Computed values

GGA-PBEsol gives a (100)-oriented CdSnZn$_2$Te$_4$ surface (space group C2/m, #12) (20.5-Å-thick slab) a density of states within about 0.2 eV of the Fermi level of 0.148 states/eV per atom.

HSE gives the (10-10) surface of Y2MnGa3 (space group P63/mmc) (4.8 Å film) a work function of 3.09 eV.

r²SCAN+D3(BJ) predicts that the point defect $\mathrm{Zr_{Hf}}$ in HfPdSi (space group Pnma, #62) (1 of 16 replaced) has a substitution energy of -0.20 eV.

HSE predicts that Co$_3$Pd$_3$HfGe$_4$ (space group Pm, #6) has a theoretical band gap of 0.00 eV.

r²SCAN predicts that a (010)-oriented Co$_4$PdNi surface (space group Amm2, #38) (3.8-Å-thick slab) has a surface energy of 2.20 J/m².

HSE gives the neutral point defect $\mathrm{Vac_{O}}$ in FrInO$_2$ (space group I$\bar{4}$2d, #122) (32-atom simulation cell, with respect to the elemental phases) (remark: doubtful: it includes the strain energy of another functional's geometry) a formation energy of 3.04 eV.

GGA-PBEsol gives RuCo6 (space group R-3) a lowest optical phonon at the zone centre (negative if imaginary) of 159.3 cm⁻¹.

GGA-PBEsol gives the neutral point defect $\mathrm{Ag_{In}}$ in Mg$_3$AgIn (space group Pm$\bar{3}$m, #221) (30-atom simulation cell) a density of states within about 0.4 eV of the Fermi level of 0.332 states/eV per atom.

GGA-PBEsol gives an isolated sheet of HfVS$_2$Se$_2$ a lattice constant a of 3.450 Å, a lattice constant b of 5.998 Å and a height between the outermost atoms of 3.091 Å.

r²SCAN predicts that a (100)-oriented δ-PtBi$_2$ surface (11.2-Å-thick slab) has a surface energy of 1.00 J/m².

MACE-MPA-0 (machine-learned potential) predicts that Rh$_4$Pd$_3$PtO$_8$ (space group R$\bar{3}$m, #166) has a formation energy of -0.62 eV per atom.

r²SCAN predicts that the (101) surface of Tl2MnCl2Br4 (space group I4/mmm) (17.1 Å film) has a largest spin moment on one atom of 3.094 μB.

vdW-DF-cx gives a (11$\bar{2}$0)-oriented Au$_2$AgZn surface (space group R$\bar{3}$m, #166) (13.1-Å-thick slab) a density of states within about 0.2 eV of the Fermi level of 0.275 states/eV per atom.

BEEF-vdW gives ZnVO3 (space group Cmcm) a largest spin moment on one atom of 0.997 μB.

r²SCAN predicts that a (100)-oriented Li$_2$HgSiSe$_4$ surface (space group I$\bar{4}$2m, #121) (11.4-Å-thick slab) has an ionization energy of 5.24 eV.

r²SCAN+SOC predicts that a (11$\bar{2}$0)-oriented HgBiAs surface (space group P3m1, #156) (4.1-Å-thick slab) has an ionization energy of 4.57 eV.